Simulation summary

formula, space group, case, theory, remark, result
CH3OH* → CH2OH* + H* on Rh(111) precovered with 11.9 O/nm², -, 1.01 nm² of surface per periodic cell, harmonic transition-state theory on rev-vdW-DF2, "this method missed its lab check on clean surfaces' barriers; the barrier may be too high, as the path starts above the reactants' lowest state", log10 of the forward rate coefficient in s⁻¹ at 200 °C 3.0; log10 of the forward rate coefficient in s⁻¹ at 300 °C 4.8; log10 of the forward rate coefficient in s⁻¹ at 400 °C 6.0
elementary step Si3H8* → SiH3SiH2* + SiH3* on CoSi(100) (Co/Si termination) precovered with 2.6 acetylacetonate per nm², -, "1.56 nm² cell, acac: acetylacetonate", RPBE//rev-vdW-DF2, the clean surface's cell may differ in width, "ΔΔE_TS (covered − clean, each vs. gas phase) 2.47 eV"
wurtzite AlN, P63mc, "Si on Al's site next to Ti on Al's site, charge -1, spin 3/2, about C1 symmetry, nucleus: N with 4 Al at 1.85 to 1.91 Å, 3.51 Å from the atom with the most spin", HSE06, -, p-orbital spin population in the atom's PAW sphere 0.034 electrons
theta-Al2O3, -, "N_O-v_Al associate, charge -1, spin 1/2, on the Al site with 4 O at a mean 1.77 Å and the O site with 3 Al at a mean 1.79 Å, about C1 symmetry, nucleus: Al with 5 O at 1.82 to 1.97 Å and 1 N at 2.02 Å, part of the defect, 2.02 Å from the atom with the most spin", r²SCAN on HSE06 geometries, this charge is never the stable one, net unpaired spin inside the atomic Voronoi polyhedron -0.001 electrons
clean (-111)-oriented monoclinic ZrO2 surface, -, "P atom (bonded to 3 H, and to Zr of the surface) of intact adsorbed PH3, adsorbed at an areal density of 0.75/nm²", HSE06 ΔSCF on r²SCAN+rVV10 geometries, not checked against measurements, P 2p3/2 core-level shift with respect to P bound to 3 H atoms in gaseous PH3 -0.45 eV
V-doped anatase TiO2 (4 V on Ti sites and 1 Ti vacancy per 16 formula units), -, "lowest in energy of the arrangements tried, relaxed to σij = 0, C2 space group, ideal anatase frame with a ≤ b, one domain, fixed-strain response at 0 K", PBEsol, "the same calculation in r2SCAN+rVV10 missed its lab check; a very soft mode makes the permittivity uncertain along one axis; the cell is polar, so this may be a frozen ferroelectric's response", lowest principal static k-value 25.3; median eigenvalue of the static permittivity tensor εs 111; static relative permittivity εr (maximum principal value) 151
wurtzite BeO, -, "B_Be, spin state with total moment 0 μB for defect charge -3 and 1 μB for defect charge -4, metastable form of the defect at charge -4", HISS, the same atoms are lower as another defect; an unsure charge correction; such values missed their lab check, structural relaxation energy of the q = -3 state from the atomic positions of the q = -4 state 2.35 eV; structural relaxation energy of the q = -4 state from the atomic positions of the q = -3 state 1.86 eV
dissociation step H2(a) → 2 H(a) over Ir(111) with an adlayer of 2.9 PF3 per nm², -, 1.03 nm² of surface per periodic cell, harmonic transition-state theory on r²SCAN+rVV10//rev-vdW-DF2, "the same calculation in rev-vdW-DF2 missed its lab check on clean surfaces' barriers; a stray imaginary mode, so a lower structure may lie near; the saddle is mainly another motion than the bond's breaking", "log10 of the forward rate coefficient in s⁻¹ at 200 °C 11.6; log10 of the forward rate coefficient in s⁻¹ at 300 °C 11.7; log10 of the forward rate coefficient in s⁻¹ at 400 °C 11.7; log10(k_rev/s⁻¹) at 300 °C, per site at unit coverages 5.0; decadic logarithm of the reactive sticking coefficient at 300 °C in the absence of blocking by the layer -0.2"